First-principles data

formula  space group  case  functional  change in volume [%]
Al5Co2Ta  I4/mmm  at 3 GPa  DFT-r2SCAN  -1.769
CoFe6NiPt2  P4mm  at 2.5 GPa  DFT-r2SCAN  -1.194
NbPd8Ti  P4/m  at 4 GPa  DFT-r2SCAN  -1.938
CdHgSe2  P4/mmm  at 0.5 GPa  DFT-r2SCAN  -0.752
GeS10Sb6  R-3m  at 1.5 GPa  r2SCAN+rVV10  -3.516
AsBiGa2  I-42d  at 4.5 GPa  DFT-r2SCAN  -6.743
F6PdZr  R-3  at 1.5 GPa  DFT-r2SCAN  -7.164
1T-S2V  P-3m1  at 1.5 GPa  r2SCAN+D3(BJ)  -3.042
Ge2SbScTe5  P3m1  at 2 GPa  r2SCAN+rVV10  -4.080
BaIrO6Rh  P312  at 8 GPa  DFT-r2SCAN  -8.133
Sc4InAl2N7  R-3m  at 4.5 GPa  DFT-r2SCAN  -1.933
Mn2Fe3Co5  P4/mmm  at 12 GPa  DFT-PBEsol  -4.498
CaPt6B2  P6/mmm  at 3 GPa  DFT-r2SCAN  -1.589
Al2Pd5Y  I4/mmm  at 5 GPa  DFT-r2SCAN  -3.059
Bi2Ca2SeSr2  I4/mmm  at 4 GPa  DFT-r2SCAN  -8.925
Cl10KLiSn4  I422  at 4.5 GPa  DFT-r2SCAN  -15.25